First-principles data

1. Pb2CdSnTe4 (R3m, No. 160), -1% [0001] uniaxial strain: GGA-PBEsol strain-induced change in total energy 0.370 meV atom⁻¹, uniaxial normal stress (compression negative) -0.377 GPa
2. Cd2GeSe4 (I-4, No. 82): HLE17 calculated bandgap 1.59 eV
3. Mg3Cd2HgTe6 (P3m1, No. 156): PET-MAD-S 1.6 (machine-learned potential) (remark: without LO-TO splitting) highest-frequency Γ mode without LO–TO splitting 280 1/cm
4. Cs4GaI5 (I4, No. 79): GGA-PBEsol lowest zone-center optical phonon frequency (negative if imaginary) 24.23 1/cm, ε∞ (isotropic average) 3.334, zero-frequency electronic refractive index (directional average) 1.826, linear birefringence (e-ray index minus o-ray index) -0.043
5. Zr2InN MAX phase, biaxially strained by +2% in the (11-20) plane: HSE (remark: without LO-TO splitting) highest-frequency Γ mode without LO–TO splitting 529 1/cm
6. ScZr2Al (I4/mmm, No. 139): PET-MAD-S 1.6 (machine-learned potential) E_form -0.23 eV atom⁻¹
7. Cu3V2O8 (copper(II) orthovanadate) (P-1, No. 2): HSE (remark: without LO-TO splitting) highest-frequency Γ mode without LO–TO splitting 941 1/cm
8. Na2YInO4 (P2/m): r²SCAN calculated bandgap 3.24 eV
9. Ti2TaMoSi4 (Pmm2, No. 25): r²SCAN density of states within about 0.2 eV of the Fermi energy 0.460 states/eV per atom
10. LaAg3In2 (Cmmm, No. 65): GGA-PBEsol volume 21.9 Å^3/atom
11. NiAs2 (C2/c): PET-OMAD-S (machine-learned potential) lowest zone-center optical phonon frequency (negative if imaginary) 30.31 1/cm
12. SrInB2O6 (R-3, No. 148): GGA-PBEsol volume 12.4 Å^3/atom
13. RuAl2 (Fddd, No. 70), -0.75% [010] uniaxial strain: GGA-PBEsol strain-induced change in total energy 0.798 meV atom⁻¹, uniaxial normal stress (compression negative) -2.394 GPa
14. As2OSeS (P1), -1.6% biaxial strain in the (010) plane: r²SCAN+D3(BJ) (remark: without LO-TO splitting) highest-frequency Γ mode without LO–TO splitting 739 1/cm
15. Ag2HfP2 (P-3m1, No. 164): LAK volume 19.4 Å^3/atom
16. Pb5SnS6 (P-3m1, No. 164), lattice parameters set to Pb5SnSe6 values: HSE calculated minimum direct energy gap 1.013 eV
17. B1 barium oxide: GGA-PBEsol calculated minimum direct energy gap 1.832 eV [expt.: smallest direct gap = 3.98 eV (NaCl type, single crystal, 2 K, direct gap at X point)]
18. MnFePt2Ni8 (C2/m): GGA-PBEsol density of states within about 0.4 eV of the Fermi energy 1.128 states/eV per atom, spin polarisation in the vicinity of the Fermi level -38.03 %, modulus of rigidity (Hill average) 106.2 GPa, E_Hill 275.5 GPa, largest normal-mode wavenumber at the simulation cell's Brillouin-zone center 285.4 1/cm, max. atomic spin moment ms 3.247 μB
19. LaCoH6 (R-3m, No. 166), biaxially strained by -1% in the (0001) plane: r²SCAN volume 8.3 Å^3/atom
20. Sr2OsO6 (P-3, No. 147): GGA-PBEsol modulus of rigidity (Hill average) 36.42 GPa, E_Hill 96.47 GPa, C11 167.4 GPa, C12 58.95 GPa, C13 53.78 GPa, C33 156.8 GPa
21. Sr2In2O5 (C2/m, No. 12): PET-OMat-S (machine-learned potential) lowest zone-center optical phonon frequency (negative if imaginary) 95.76 1/cm, mean κ_lat (T = 300 K) 4.002 W/(m K), direction-averaged lattice contribution to the thermal conductivity at room temperature with every element isotopically pure 4.005 W/(m K)
22. Sb4Se3 (R-3m, No. 166), +1% [1-100] uniaxial strain: MACE-MPA-0+D3(BJ) (machine-learned potential) lowest zone-center optical phonon frequency (negative if imaginary) 42.31 1/cm
23. Mg2La2Cu2Si3Ge (C2, No. 5): GGA-PBEsol density of states within about 0.2 eV of the Fermi energy 0.414 states/eV per atom, modulus of rigidity (Hill average) 50.07 GPa, E_Hill 125.8 GPa, Poisson's ratio (Hill) 0.256, polycrystalline longitudinal sound velocity 5.320 km s⁻¹, transverse sound velocity vt of the polycrystalline aggregate 3.046 km s⁻¹
24. Si5C (Imm2): GGA-PBEsol (remark: doubtful) bulk resistivity at room temperature 67.8 μΩ·cm
25. LaCo3Pd2 (Cmmm, No. 65), uniaxially strained by -3% along [010], zero transverse strain: PBEsol+DMFT largest long-lived d-shell local moment in the paramagnetic state 1.152 μB, largest instantaneous d-shell magnetic moment 1.700 μB, m*/m_band 3.227
26. CaMgCu (I4mm, No. 107): r²SCAN out-of-plane (c-axis) ρλ product 14.12 10⁻¹⁶ Ω m²
27. Ni2B (I4/mcm), -1% biaxial strain in the (001) plane: r²SCAN lowest zone-center optical phonon frequency (negative if imaginary) 153.6 1/cm
28. SrPtTeO6 (P312, No. 149), biaxially strained by -1.5% in the (0001) plane: HSE calculated minimum direct energy gap 4.306 eV
29. D022 Pd3In, +0.75% [110] uniaxial strain: optB88-vdW density of states within about 0.2 eV of the Fermi energy 0.405 states/eV per atom, average vF 6.462 10⁵ m/s, strain-induced change in total energy 0.301 meV atom⁻¹, uniaxial normal stress (compression negative) 0.690 GPa
30. Hg2Cu3S5 (R3m, No. 160): optB86b-vdW density of states within about 0.2 eV of the Fermi energy 0.668 states/eV per atom
31. Ti5Pt3 (P-4m2): r²SCAN-L E_form -0.78 eV atom⁻¹
32. FeSi-type ruthenium monosilicide (P213, No. 198), biaxially strained by -1% in the (111) plane: r²SCAN cell length a 4.687 angstrom, crystal density 8.334 g/cc, mean nearest-neighbour distance 2.375 angstrom, shortest Si–neighbor distance in the first coordination shell 2.369 angstrom, longest Si bond length in the first coordination shell 2.939 angstrom, out-of-plane strain normal to (111) 0.617 % [expt.: unstrained RuSi (FeSi type, P213): density = 8.25 g/cm³; unstrained RuSi (cubic, T^4, P213): a = 4.7 Å]